{"compound": "Cs3KPd2Cl8", "space_group": "Fmmm", "method": "PBEsol", "mean K–neighbor distance (8 nearest neighbors) [angstrom]": 3.303}